r2SCAN+rVV10 on rev-vdW-DF2 geometries gives an ordered monolayer of the thiol C2H6S (R-SH → RS* + H*, R = ethyl, H* on a surface anion) on bare monoclinic HfO2(001) (2.53 molecules per nm², 2 per cell) (remark: not checked against measurements) a per-molecule reaction energy ΔE_r (from the uncoated surface and gaseous reactant, ΔE_r < 0 favorable) of -2.06 eV. DFT (r2SCAN) predicts that RuAl [Pm-3m] (under a constant hydrostatic pressure of 4 GPa, in tension along [111], other stresses relaxed, stress and strain counted from the hydrostatic state) (remark: run without spin, though a magnetic state lies lower at the highest stress) has a strain perpendicular to both the pulling direction and [1-10] at 1% axial extension of -0.3 %, a strain perpendicular to both the pulling direction and [1-10] at 2.5% axial extension of -0.6 %, a strain perpendicular to both the pulling direction and [1-10] at 5% axial extension of -1.2 %, a strain perpendicular to both the pulling direction and [1-10] at 7.5% axial extension of -1.9 %, a strain perpendicular to both the pulling direction and [1-10] at 10% axial extension of -2.4 % and a strain perpendicular to both the pulling direction and [1-10] at 12.5% axial extension of -3.1 %. binary-encounter-Bethe (BEB) theory on Hartree-Fock orbitals with an ωB97M-V threshold gives gaseous Ga(OEt)3 (name: triethoxogallium) (remark: not checked against measurements) a total electron ionization cross section at 70 eV of 22.6 Å², a total electron ionization cross section at 100 eV of 22.6 Å², a total electron ionization cross section at 200 eV of 18.8 Å², a total electron ionization cross section at 500 eV of 11.5 Å² and a total electron ionization cross section at 1000 eV of 7.13 Å². r2SCAN+rVV10 predicts that tricarbonyl(2,3-dimethylbutadiene)ruthenium adsorbed on Ru(0001), with a quarter layer of O in hcp hollows (2×2) (molecularly adsorbed at 0.99 per nm²) (remark: at best metastable, as a reacted form is lower in r2SCAN+rVV10) has a distortion energy of the surface on adsorption of 0.93 eV, an adsorbate contribution to the deformation energy of 2.56 eV, an adsorbate-surface interaction energy relative to the deformed fragments of -7.22 eV and a nonlocal dispersion contribution to the adsorption energy of -1.23 eV. PBEsol on r2SCAN geometries gives one impact of a neutral 6.8 eV Xe atom on clean (111) surface of platinum (30° off-normal incidence, aimed along a line 0.85 Å from one top-layer Pt atom and 1.93 Å from another, substrate temperature 0 K, at the instant of maximum force on the projectile) (remark: not checked against measurements; one trajectory, not a mean) an E_pot relative to the resting slab plus the isolated projectile of 3.16 eV. PBEsol ΔSCF on HSE06 geometries predicts that the mean line of the regular Ge atoms inside the amorphous GeO2 in a stack of GeO2 on (001) germanium (model 2) (remark: one small model of the interface; includes this model's interface dipole) has a difference of the Ge 2p binding energy from that of gaseous GeH4 (the solid's counted from the valence band maximum of Ge, and the gas's from the vacuum level) of -5.21 eV. transition-state theory on HSE06-D3(BJ)//r2SCAN+rVV10 predicts that the reaction [C5H9O2]* + Hf(NMe2)4 → NMe2* + [C5H9O2]Hf(NMe2)3 (Hf(NMe2)4 = tetrakis(dimethylamido)hafnium) at a full inhibitor layer of pivalic acid (bound by tBuCOOH + NH2* → C5H9O2* + NH3; 3.4 per nm²), less one molecule per cell, on amorphous Si3N4, surface groups: 4.3 NH2/nm² + 4.3 NH/nm² (surface cell area 1.16 nm², p = 10 Pa) (remark: not checked against measurements; from a constrained structure, not a true saddle; its edge-sharing tetrahedra may be unusually reactive; one patch of a glass that a learned potential made; the final products' energy is unknown; the slab has a lower form; with estimated vibrations) has a log10 of the site-normalised net rate (s⁻¹) at 150 °C, parallel reactions not considered of -43.6, a log10 of the site-normalised net rate (s⁻¹) at 250 °C, parallel reactions not considered of -36.6 and a log10 of the site-normalised net rate (s⁻¹) at 350 °C, parallel reactions not considered of -31.8. HSE06 on r2SCAN geometries predicts that an In atom (bonded to 5 O; 3.13 Å from the defect) at interstitial H (charge -1; as H on metal; nearest metals In at 1.7 Å, Ga at 2.4 Å, In at 2.6 Å, In at 3.1 Å and In at 3.2 Å) in a-InGaZnO4 (remark: such values missed their lab check, which had only other elements; a learned potential made the glass; usually not the lowest form at this charge) has a ¹¹⁵In nuclear quadrupole coupling constant (C_Q) of -176 MHz. RPBE//rev-vdW-DF2 gives the cyclic fragment cyclo[C(CH2CH3)(SiH3)CHCHCHCH] on Ni-terminated δ-Ni2Si(100), indexed with b < a < c (remark: the same calculation in rev-vdW-DF2 missed its lab check) a binding energy to the surface (negative if bound) of -1.44 eV and a formation energy taking CH4(g), SiH4(g) and H2(g) as reference states of 6.88 eV. PBEsol on r2SCAN geometries gives the single Shockley stacking fault (4,2) on (0001) in SiC [P63mc] (6H polytype, Zhdanov numbers counted towards the Si face, under 2% tensile biaxial strain in the plane) a potential energy offset for electrons across the fault, cation-face side minus anion-face side of -0.002 eV. LAK on r2SCAN geometries gives an O atom (bonded to 3 In; to 4 In without the defect; 2.98 Å from the defect) at an O vacancy (charge +2; the missing O was bonded to 3 In and 1 Zn; nearest metals Zn at 2.1 Å, In at 2.2 Å, In at 2.8 Å, In at 2.9 Å and Ga at 3.1 Å) in amorphous In-Ga-Zn oxide (In:Ga:Zn = 2:1:1) (remark: such values missed their lab check; a learned potential made the glass; includes a lasting rearrangement of the glass) a ¹⁷O C_Q of 5.29 MHz. PBE0-D3(BJ)//ωB97X-D3(BJ) gives electron-impact ion-pair formation from gas-phase SeOF giving SeF⁺ and O⁻ (remark: not checked against measurements) a thermochemical reaction threshold ΔE(0 K) of 12.75 eV. rev-vdW-DF2 with HSE06 band edges gives magnesium-site germanium in magnesium oxide (chemical potentials referenced to the elemental phases) (remark: not checked against measurements) a formation energy with the Fermi level at midgap of 4.43 eV and a preferred defect charge q with the electron chemical potential at mid-gap of 2 e. DFT (r2SCAN) gives a Zn atom (with a share of the trapped electrons; neighbours O at 1.95 and 1.96 Å; nearest metal Zn at 2.59 Å; 1.35 Å from the defect) at an O vacancy (charge 0; the missing O was bonded to 1 In and 3 Zn; nearest metals Zn at 1.4 Å, Zn at 1.8 Å, Zn at 1.9 Å, In at 2.3 Å and Zn at 3.0 Å) in amorphous indium-zinc oxide (1:1 In:Zn) (remark: a learned potential made the glass) a s-electron gain inside the atomic sphere vs. the same atom with no defect of 0.12. PBEsol ΔSCF on r2SCAN+rVV10 geometries gives a C atom (in C8H23N4Zr; bonded to 3 H and N; one of 7 alike) of reacted Zr(NMe2)4 (split into C8H23N4Zr (on W) and H (on W)) on bare W(110) (coverage 0.88 per nm²) (remark: not checked against measurements; other products may be lower) a C 1s binding energy plus the adsorbate-free surface's work function, minus the 1s binding energy of C bonded to 3 H and N in gas-phase Zr(NMe2)4 of -0.48 eV. rev-vdW-DF2//r2SCAN+rVV10 predicts that the removal of one surface atom as SnCl4(g) on previously adsorbate-free (110) face of rutile-structure SnO2 loaded with 3.1 HCl per square nanometer (1.29 nm² slab cell) (remark: not checked against measurements; an upper bound; sensitive to the slab's thickness) has a removal energy at the easiest site found, with any ligands taken from the surface of 6.65 eV. binary-encounter-Bethe (BEB) theory on Hartree-Fock orbitals with an ωB97M-V threshold predicts that gaseous RhOI (name: iodooxorhodium) (remark: not checked against measurements; its ionization threshold is unsure; Hartree-Fock's electronic state may differ from DFT's) has an electron collisional ionisation rate coefficient in a Maxwellian plasma with kT_e = 2 eV of 5.5e-16 m³/s, an electron collisional ionisation rate coefficient in a Maxwellian plasma with kT_e = 3 eV of 3.8e-15 m³/s, an electron collisional ionisation rate coefficient in a Maxwellian plasma with kT_e = 5 eV of 2.1e-14 m³/s and an electron collisional ionisation rate coefficient in a Maxwellian plasma with kT_e = 10 eV of 9.1e-14 m³/s. LAK on r2SCAN geometries predicts that an O atom (bonded to 2 In and 1 Ga at 1.85 to 2.10 Å) in amorphous In-Ga-Zn oxide (In:Ga:Zn = 2:3:1) (defect-free, quenched sample 1) (remark: such values missed their lab check; a learned potential made the glass) has a ¹⁷O C_Q of 5.62 MHz. DFT (r2SCAN) predicts that BiZr [Cmcm] (r2SCAN-optimized geometry with lattice parameters a < b < c) has a Sharvin conductance per unit area through the (001) plane of 0.273 ×10¹⁵ S/m², a Sharvin conductance per unit area through the (100) plane of 0.240 ×10¹⁵ S/m², a Sharvin conductance per unit area through the (010) plane of 0.205 ×10¹⁵ S/m², a Sharvin conductance per unit area through the (110) plane of 0.236 ×10¹⁵ S/m², a Sharvin conductance per unit area through the (101) plane of 0.243 ×10¹⁵ S/m² and a Sharvin conductance per unit area through the (011) plane of 0.237 ×10¹⁵ S/m². r2SCAN+rVV10 gives Pca2₁ ZrO2 with 9.38% Ni on cation sites, compensated by vacancies on 4.69% of O sites (zero stress, single Zr29Ni3O61 SQS, homogeneous polarization switching via the tetragonal phase) (remark: this method missed its lab check; probably an upper bound; real films switch at far lower fields) an intrinsic switching field from the maximum slope of the energy path, forward of 5.6 MV/cm and a theoretical intrinsic coercivity from the steepest slope of the polarization-reversal path, backward of 3.5 MV/cm. DFT (r2SCAN) predicts that an In atom (bonded to 5 O; 3.80 Å from the defect) at an O vacancy (charge 0; the missing O was bonded to 3 In; nearest metals In at 1.5 Å, In at 2.1 Å, In at 2.5 Å, Zn at 2.8 Å and Zn at 3.3 Å) in non-crystalline In–Ga–Zn oxide with [In]:[Ga]:[Zn] = 4:2:3 (remark: such values missed their lab check, which had only other elements; a learned potential made the glass) has a ¹¹⁵In nuclear quadrupole coupling constant (C_Q) of -231 MHz and an asymmetry parameter η of the electric field gradient tensor of 0.43. r2SCAN on HSE06 geometries gives gallium-site nickel in β-gallium oxide [C2/m] (charge 0, spin 1/2, on the Ga site with 6 O at a mean 2.00 Å, about C1 symmetry, nucleus: O with 2 Ga at 1.81 to 1.90 Å and 1 Ni at 2.03 Å, 2.03 Å from the atom with the most spin) (remark: in a test radical the isotropic part was over 25% off the all-electron value) a ¹⁷O isotropic hyperfine coupling constant of -69.9 MHz and a ¹⁷O dipolar hyperfine coupling T (A∥ = a_iso + 2T) of -17.5 MHz. PBEsol + Landauer transport predicts that the bcc Ta(110) / fcc Cu(111) junction (the lowest in energy of 3 small samples, listed from the bottom up, matched at 10:14 surface cells, strained by up to 1.6%, each crystal's close-packed rows turned from the last one's by 9°, with about 50% of the atoms exchanged at random between the two interfacial planes) (remark: the same calculation in r2SCAN missed its lab check on sharp joins of pure metals; the mixing is imposed, and needn't be stable) has a specific resistance of 1.07 fΩ m², a mean probability of electron backscattering into the lower Ta for incidence from that side of 68.6 %, a mean electron reflection probability for incidence from the upper Cu of 50.3 % and an area-normalized Landauer conductance of 0.5542 ×10¹⁵ S/m². rev-vdW-DF2//r2SCAN+rVV10 gives the removal of one surface atom as SiF2(g) on Si(100)-(2×1), with one OH and one H on each dimer, and every OH on the same side of the row, after replacing 3.4 OH per nm² by F (1.18 nm² cell) (remark: not checked against measurements; an upper bound) a removal energy at the easiest site found, with any ligands taken from the surface of 4.63 eV.